DFT results

1. S₃SbTl₃ (No. 160): r²SCAN+rVV10 per-axis rms displacement of Tl atoms from equilibrium at 298 K 0.177 Å, per-axis rms displacement of Sb atoms from equilibrium at 298 K 0.127 Å, per-axis rms displacement of S atoms from equilibrium at 298 K 0.156 Å
2. a-Se-Sb-S (28 at.% Sb and 20 at.% S, balance Se): r²SCAN dielectric constant κ (static) 14.801
3. BaO₃Te (No. 11), native Ba interstitial, in the growth that favours it most: r²SCAN with HSE06 band edges (remark: further charges may be stable) defect formation energy ΔHD,q (q = +2, EF = EV) -1.41 eV
4. Ca₅In₂Sb (No. 140): r²SCAN Ca 3d projected DOS at the Fermi level (states/eV per Ca atom) 0.48, In 5s projected DOS at the Fermi level (states/eV per In atom) 0.016, In 5p projected DOS at the Fermi level (states/eV per In atom) 1.12, Sb 5s projected DOS at the Fermi level (states/eV per Sb atom) 0.010, Sb 5p projected DOS at the Fermi level (states/eV per Sb atom) 0.22
5. AlBaIrMg₂ (No. 123): r²SCAN ρλ along the worst axis 48.5 ×10⁻¹⁶ Ω m²
6. Nb2Fe3Ru (P63/mmc): r²SCAN with spin–orbit coupling MAE density -2.26 MJ/m³, E_MCA -0.40 meV per magnetic atom
7. Ca₃O₃S₄V₂ (No. 173): HSE calculated direct band gap 1.92 eV
8. Na₄Pu₃S₈U (No. 166): r²SCAN formation energy from the elements -1.91 eV/atom